Calculated properties

When monoclinic PdAs2 [C2/c] is calculated with HSE06 hybrid DFT, the theoretical min. direct gap is 0.943 eV. When orthorhombic CaTi2O5 [Pmmn] is calculated with DSH, the theoretical min. direct gap is 6.462 eV. When monoclinic ordered In0.5Ga0.25Al0.25P [Cm] (biaxial ε∥ = -2.4%, (100) plane) is calculated with r2SCAN meta-GGA, the theoretical min. direct gap is 1.615 eV. When BaSr2Zn3O6 [C2] (at 3 GPa) is calculated with BEEF-vdW, the theoretical min. direct gap is 2.394 eV.